Simulation summary

Formula & Space group & Case & Theory & Remark & Substitution energy [eV] \\
\hline
titanium cobalt germanide (TiCoGe) & Pnma & substitutional silicon on the germanium site, 1 in 8 & r2SCAN+SOC & doubtful: it includes the strain energy of another functional's geometry & -0.61 \\
1T-PtSe2 & P-3m1 & Fe substituting for Pt, 1 in 9 & LDA & doubtful: it includes the strain energy of another functional's geometry & 0.20 \\
NiSi & Pmmn & In substituting for Si, 1 in 16 & r2SCAN+SOC & doubtful: it includes the strain energy of another functional's geometry & 1.52 \\
titanium iron carbide (TiFe₃C) & Pm3̄m & substitutional niobium on the titanium site, 1 in 8 & r2SCAN+rVV10 & - & 0.76 \\
yttrium scandium aluminum nitride (YSc₅AlN₇) & Cm & substitutional carbon on the nitrogen site (site 2 of 7), 1 in 14 & r²SCAN & - & 3.89 \\
Ir-Pt-Cu compound Ir₃PtCu₄ & C2/m & substitutional manganese on the copper site (next to 6 Cu and 6 Ir), 1 in 16 & PET-OMat-S (machine-learned potential) & - & -0.80 \\
La-Ir-Pt-Ga compound La₂IrPt₃Ga₄ & C222 & substitutional lead on the gallium site (site 2 of 3), 1 in 12 & PET-OMAD-S (machine-learned potential) & - & 1.15 \\
tin germanide (SnGe₂) & I4̄m2 & substitutional aluminum on the germanium site (next to 4 Sn), 1 in 20 & PBEsol & - & 0.50 \\